Calculated properties

| compound | space group | system | theory | remark | result |
|---|---|---|---|---|---|
| tetragonal Al$_{4}$NiIr$_{2}$Ru | P4mm | - | r2SCAN+SOC | - | density of states within about 0.4 eV of the Fermi level 0.236 states/eV per atom |
| stillwellite-type strontium borophosphate | - | neutral interstitial hydrogen ($\mathrm{H_{i}}$), 24-atom cell | HSE06 hybrid DFT | - | largest shift of a host atom 0.421 Å |
| tetragonal zinc titanium nitride (ZnTiN$_{2}$) | I$\bar{4}$2d | - | B1WC | - | calculated widest gap near the Fermi level 2.809 eV; calculated gap between filled and empty levels 2.809 eV |
| Cr$_{2}$NbSe$_{6}$ | - | free-standing 2D crystal | HSE06 hybrid DFT | doubtful: this k-mesh is coarse for a metal | work function 5.89 eV |
| PdRhLaSbAs | - | (100)-oriented slab, about 9 Å thick (on the ordered crystal's own axes) | HSE03 | - | work function 4.20 eV |
| orthorhombic CuAu$_{3}$La$_{2}$ | Pmm2 | platinum-for-gold substitution ($\mathrm{Pt_{Au}}$) (next to 3 Au), 1 in 12 | HSE06 hybrid DFT | - | substitution energy -0.59 eV |
| monoclinic BiAuPtBaSb | P2$_{1}$/m | - | MVS | - | density of states within about 0.2 eV of the Fermi level 0.344 states/eV per atom |
| Zn$_{2}$Pt$_{3}$ | - | (0001)-oriented slab, about 11 Å thick ({111} on the underlying cubic axes), with Rh for the outermost Pt | HSE06 hybrid DFT | - | calculated band gap 0.00 eV |
| Co2Hf3Si4 | C2/m | - | DFT (PBEsol) | without LO-TO splitting | highest zone-center phonon frequency 454 cm⁻¹ |
| triclinic Ag$_{10}$Pd$_{7}$Cu | P1 | far pair | r2SCAN meta-GGA | doubtful: the reference from which the result counts may be unsound | interaction energy of the pair (negative for attraction) 0.084 eV |
| monoclinic Fe$_{2}$CdCaGe$_{4}$O$_{12}$ | C2 | - | DFT (PBEsol) | - | density of states within about 0.4 eV of the Fermi level 0.238 states/eV per atom; spin polarisation near the Fermi level -92.27 %; largest spin moment on one atom 3.609 μB; energy of mixing from CaFeGe2O6 and CdFeGe2O6 in the C2/c structure 2.070 meV/atom |
| triclinic Al$_{4}$Ga$_{3}$InSbAs$_{7}$ | P1 | - | r2SCAN meta-GGA | - | volume 24.3 Å³ per atom |
| monoclinic Al$_{2}$Cu$_{2}$SeTe$_{3}$ | C2 | iodine-for-tellurium substitution ($\mathrm{I_{Te}}$) (site 1 of 2), 16.7% I | LAK | - | calculated widest gap near the Fermi level 1.167 eV; calculated gap between filled and empty levels 0.000 eV |
| In5Ga2P3Sb4 | Cm | - | SOGGA | - | calculated gap between filled and empty levels 0.000 eV |
| Sr2Ag4Zn3In | P-4m2 | neutral Zn-on-Ag antisite (site 2 of 3), 30-atom cell | r2SCAN meta-GGA | - | mean outward shift of the defect site's first shell of neighbours -0.076 Å; largest shift of a host atom 0.085 Å |
| Ba3Cu2O5 | - | (010) film, about 8 Å thick (on the ordered crystal's own axes), with Pb for the outermost Ba | HSE06 hybrid DFT | - | largest spin moment on one atom 0.401 μB |
| rhombohedral MoSc$_{2}$MgO$_{6}$ | R3 | - | r2SCAN+D3(BJ)-ATM | - | largest spin moment on one atom 1.221 μB |
| AgSnBi | F-43m | neutral Sn-on-Ag antisite, 24-atom cell, from the pure elements | HSE06 hybrid DFT | doubtful: it includes the strain energy of another functional's geometry | formation energy 0.39 eV |
| hexagonal InTi$_{2}$ | P6$_{3}$/mmc | neutral interstitial oxygen ($\mathrm{O_{i}}$), 36-atom cell | DFT (PBEsol) | - | density of states within about 0.4 eV of the Fermi level 1.178 states/eV per atom |
| orthorhombic Al$_{4}$Ga$_{3}$P$_{7}$ | Imm2 | indium-for-aluminum substitution ($\mathrm{In_{Al}}$) (site 1 of 2), 1 in 8 | HSE06 hybrid DFT | doubtful: it includes the strain energy of another functional's geometry | substitution energy 0.91 eV |
| orthorhombic Ga$_{2}$AuCuSc$_{2}$ | Pmc2$_{1}$ | - | AM05 | - | density of states within about 0.4 eV of the Fermi level 0.575 states/eV per atom |
| hexagonal Cr$_{3}$Nb$_{2}$Si | P6$_{3}$/mmc | neutral chromium-on-niobium antisite defect ($\mathrm{Cr_{Nb}}$), 36-atom cell | vdW-DF-C09 | - | density of states within about 0.4 eV of the Fermi level 0.663 states/eV per atom |
| monoclinic TiY$_{5}$N$_{6}$ | C2/m | - | r2SCAN meta-GGA | - | lattice constant a 5.857 Å; lattice constant b 10.14 Å; lattice constant c 5.848 Å; density 5.850 g/cm³; mean distance to the nearest neighbour 2.309 Å; β of the conventional cell 109.5 ° |
| orthorhombic ordered Cs$_{0.5}$Na$_{0.5}$C | Pbcm | neutral carbon-site vacancy ($\mathrm{V_{C}}$) (5-fold site), 32-atom cell, from the pure elements | r2SCAN+D3(BJ) | doubtful: a label or description may not fit the structure that was computed | formation energy 3.50 eV |
| SrCa7 | Fm-3m | Zr substituting for Sr, 1 in 4 | r2SCAN meta-GGA | - | substitution energy 1.73 eV |
| V5GaAl2 | I4/mmm | - | PET-OMat-S (machine-learned potential) | without LO-TO splitting | highest zone-center phonon frequency 391 cm⁻¹ |
| TaB2 | P-3m1 | Y substituting for Ta, 1 in 18 | DFT (PBEsol) | - | density of states within about 0.4 eV of the Fermi level 0.305 states/eV per atom |
| monoclinic HfZn$_{2}$O$_{4}$ | C2/m | - | r2SCAN meta-GGA | - | formation energy -2.57 eV per atom |
| hexagonal AlTi$_{4}$C$_{3}$ | P6$_{3}$/mmc | hafnium-for-titanium substitution ($\mathrm{Hf_{Ti}}$) (3-fold site), 4.17% Hf | DFT (PBEsol) | - | density of states within about 0.4 eV of the Fermi level 0.286 states/eV per atom |
| GaCuAu$_{4}$ | - | (010)-oriented slab, about 11 Å thick ({001} on the underlying tetragonal axes) | HSEsol | - | work function 5.03 eV |
| Ca6RuO8 | I4/mmm | neutral Ru-on-Ca antisite, 30-atom cell | BEEF-vdW | doubtful: the average over energy may be far from the value at the Fermi level itself, and can even change the other way | density of states within about 0.4 eV of the Fermi level 0.341 states/eV per atom; spin polarisation near the Fermi level -63.23 % |
| Sn2O3 | C2/m | sheet, 1 layer | HISS | - | calculated smallest direct gap 3.164 eV; hole mass (harmonic mean over directions) 0.836 m_e |